Calculated properties

*BH2OC(CF3)(CHC(CF3)(O)) dissociation to *hfac + *BH2 on Cu(111), hfac: hexafluoroacetylacetonate | rev-vdW-DF2 | r(B···O) of the scissile bond in the transition structure 2.35 angstrom | abs(ν_imag) at the TS, rigid slab 178 cm⁻¹ | total net Bader charge of the adsorbed species in the TS geometry -0.87 e | zero-point energy correction to the forward activation energy -0.06 eV